We ran DFT (r2SCAN) on an In atom (bonded to 6 O; 3.87 Å from the defect) at interstitial H (charge -1; as H on metal; nearest metals Ga at 1.7 Å, Zn at 1.7 Å, Zn at 3.4 Å, In at 3.6 Å and Zn at 3.6 Å) in amorphous InGaZnO4 of low density (4.75 g/cm³) (remark: not checked against measurements; a learned potential made the glass; usually not the lowest form at this charge; without the cell's charged background, about 0.2 eV higher per unit of positive charge; with the core hole its sign may differ) and found that its initial-state chemical shift of the In 1s binding energy from its mean in the defect-free film is -0.17 eV and its In 1s binding energy shift in the initial-state approximation, relative to the same atom without the defect is -0.24 eV.